With rev-vdW-DF2, we obtain for bismuth germanate (I4/mmm, no. 139) a m_e* of 0.42 m₀.